DFT results

## MgPt3O6 (Cmmm), element: Mg
harmonic phonons in HSE06 (as a correction to r2SCAN's) results
one-dimensional root-mean-square displacement of magnesium at 0 K (HSE06): 0.0576 Å
one-dimensional root-mean-square displacement of magnesium at 298 K (HSE06): 0.091 Å